Within GGA-PBEsol, CoPdNi2Ge4 [Pm] is found to have an avg. NN distance at the Co site (6 neighbors) of 2.363 Å.